DFT results

We ran PBEsol on MnSi (P213) (on the lattice of WSi) and found that its electronic DOS in a window of about ±0.2 eV centered on the Fermi energy is 0.473 states/eV per atom, its spin polarization near the Fermi level is -33.56 %, its G<sub>Hill</sub> is 60.04 GPa, its VRH Young's modulus is 133.4 GPa, its single-crystal elastic constant C11 is 139.7 GPa and its single-crystal elastic constant C12 is 15.97 GPa.

We ran HSE06+D3 on monoclinic ordered ZrSe<sub>1.5</sub>Te<sub>0.5</sub> (C2/m, #12) (uniaxial strain ∥ [010]: +0.5%) and found that its calculated smallest direct gap is 0.618 eV, its ΔE vs. the undeformed cell is 0.221 meV atom⁻¹ and its σ (uniaxial, tension positive) is 0.503 GPa.

When trigonal RbCdSbCl<sub>6</sub> (P312, #149) (under biaxial strain of +2.4% in the (0001) plane) is calculated with BLYP, the calculated bandgap is 3.39 eV.

We ran mBJ on ilmenite-type ZnTiO<sub>3</sub> (R-3, #148) (under biaxial strain of +1% in the (0001) plane) (remark: doubtful) and found that its directionally averaged hole effective mass (harmonic mean) is 1.829 m₀.

When Pd3Ta2S8 (P-3m1) is calculated with PET-OMat-S+D3(BJ) (machine-learned potential), the volume is 23.0 Å^3/atom.

We ran PET-OMat-S (machine-learned potential) on cubic SmIr<sub>3</sub>B (Pm-3m, #221) (under biaxial strain of +1.5% in the (001) plane) and found that its ΔE vs. the undeformed cell is 8.580 meV atom⁻¹ and its direction-averaged in-plane stress σ<sub>ip</sub> (positive for tension) is 5.760 GPa.

We ran SCAN on Mn2B (Fddd) and found that its electronic DOS in a window of about ±0.4 eV centered on the Fermi energy is 0.915 states/eV per atom.

When monoclinic C<sub>2</sub>N<sub>2</sub>O<sub>6</sub>S<sub>2</sub> (C2/c, #15) is calculated with rVV10, the volume is 12.9 Å^3/atom.

We ran r2SCAN on monoclinic Ca<sub>2</sub>IrAlO<sub>6</sub> (C2/m, #12) (fixed Ca<sub>2</sub>IrGaO<sub>6</sub> cell) and found that its 589 nm reflectivity is 22.05 %, its n at 589 nm is 1.974, its Im(ñ) at 589 nm is 1.133, its n at 193 nm is 2.024 and its Im(ñ) at 193 nm is 0.495.

We ran LDA on CoNiAl2 (Pmma) and found that its electronic DOS in a window of about ±0.2 eV centered on the Fermi energy is 0.567 states/eV per atom.

When monoclinic OsRuRh<sub>8</sub> (P2/m, #10) (under biaxial strain of -2% in the (100) plane) is calculated with PET-OMAD-S (machine-learned potential), the ΔE vs. the undeformed cell is 22.81 meV atom⁻¹ and the direction-averaged in-plane stress σ<sub>ip</sub> (positive for tension) is -14.35 GPa.

We ran HSE06 on orthorhombic Sc<sub>4</sub>SiSe<sub>3</sub> (Cmmm, #65) and found that its calculated bandgap is 0.00 eV.

When CrCo2 (Cmcm) is calculated with PBEsol (remark: without LO-TO splitting), the highest phonon wavenumber at q = 0 (without LO–TO splitting) is 318 cm^-1.

We ran LAK on rhombohedral Rb<sub>2</sub>Au<sub>6</sub>SnSi (R3m, #160) (remark: doubtful: it includes the strain energy of another functional's geometry) and found that its E<sub>f</sub> is -0.39 eV per atom.

When Na4CuCl5 (R3m) is calculated with PBEsol, the directionally averaged hole effective mass (harmonic mean) is 1.678 m₀.

When Ru3Ge (P63/mmc) (on the lattice of Fe3Ge) is calculated with PBEsol, the electronic DOS in a window of about ±0.2 eV centered on the Fermi energy is 1.353 states/eV per atom.

We ran r2SCAN on SrIr2Si2 (I4/mmm) (+3% uniaxial strain along [100]) and found that its c is 10.38 Å, its crystallographic density D<sub>x</sub> is 9.685 g/cc, its mean nearest-neighbour distance is 2.562 Å, its shortest Ir–X distance (X in the first shell) is 2.386 Å, its maximum first-shell bond length around iridium is 2.441 Å and its mean ε<sub>trans</sub> is -0.884 %.

We ran HSE06 on trigonal SrPbV<sub>2</sub>O<sub>8</sub> (P-3, #147) and found that its calculated smallest direct gap is 3.931 eV.

When trigonal Hf<sub>2</sub>Au<sub>4</sub>Cd<sub>3</sub> (P-3m1, #164) is calculated with PET-MAD-S 1.6 (machine-learned potential), the volume is 19.1 Å^3/atom.

We ran LDA on monoclinic Cd<sub>2</sub>HgZnS<sub>4</sub> (Cm, #8) and found that its calculated smallest direct gap is 0.658 eV.

When cubic Sc<sub>3</sub>AlO (Pm-3m, #221) (under biaxial strain of -3% in the (111) plane) is calculated with PBEsol, the volume is 15.7 Å^3/atom.

When Sr2RhCdN (P4/mmm) (-2% uniaxial strain along [001]) is calculated with LDA, the electronic DOS in a window of about ±0.2 eV centered on the Fermi energy is 0.372 states/eV per atom, the ΔE vs. the undeformed cell is 7.737 meV atom⁻¹ and the σ (uniaxial, tension positive) is -5.792 GPa.

When CaWS4 (I41/a) is calculated with GW (G0W0 from r2SCAN), the calculated smallest direct gap is 2.166 eV and the median of the optical transition energies is 5.400 eV.

We ran r2SCAN on cubic ZrGe (F-43m, #216) and found that its E − E(Pnma) is 994.4 meV atom⁻¹.